First-principles data

wurtzite AlN doped with In (8.33% of all cation sites), with the dopants restricted to alternating c-planes, unstrained single-domain Al44In4N48 supercell / r²SCAN+rVV10 (remark: not checked against measurements) / e33 piezoelectric coefficient 1.43 C m⁻² / e31 piezoelectric coefficient -0.60 C m⁻² / e15 piezoelectric coefficient -0.34 C m⁻² / piezoelectric modulus e31,f of a laterally clamped film -1.00 C m⁻²
organosilicate glass (SiCOH) with one methyl group to three Si (modelled as Si30C10O55H30), reaction Si-CH3 + HCl → Si-Cl + CH4 of one molecule with one Si-CH3 bond, at one 1.84 Å bond picked for a low transition state, with the attacked Si bonded to 3 O and 1 C, and the leaving C to 3 H and 1 Si at angles of 110°, 111° and 112° to the bond, in the product / r²SCAN+rVV10 (remark: the glass is a bond-switching model) / distance between the attacked Si and the Cl of the molecule 2.03 Å
monoclinic HfO2, substitutional Li on the Hf site, μ_tot(q = -2) = 1 μB, μ_tot(q = -3) = 0 μB / HISS (remark: one charge is never the lowest (negative U); such values missed their lab check) / relaxation energy in charge state -2, from the equilibrium geometry of charge state -3 1.56 eV / Huang–Rhys factor on the q = -2 potential energy surface, starting from the q = -3 structure 42 / accepting-mode phonon energy ħΩ for charge state -2, along the -2/-3 configuration coordinate 33 meV / relaxation energy in charge state -3, from the equilibrium geometry of charge state -2 1.65 eV / Huang–Rhys factor on the q = -3 potential energy surface, starting from the q = -2 structure 40 / accepting-mode phonon energy ħΩ for charge state -3, along the -2/-3 configuration coordinate 37 meV
gas-phase reaction BMe2(OEt) → BMe2 + OEt / a collision-limit estimate on r²SCAN-D4//PBE0-D3(BJ) (remark: not checked against measurements) / upper limit of log10 k∞ (k∞ in s⁻¹) at 200 °C -38.4 / upper limit of log10 k∞ (k∞ in s⁻¹) at 300 °C -28.2 / upper limit of log10 k∞ (k∞ in s⁻¹) at 400 °C -21.0